ωB97X-D3(BJ) run on gaseous GaEt3⁺, doublet, cation of: triethylgallium (TEGa) finished: shortest centre–ligand Ga–C bond distance = 1.941 Å, longest center-to-ligand Ga–C distance = 2.288 Å, smallest C–Ga–C bond angle = 103 deg, largest C–Ga–C bond angle = 152 deg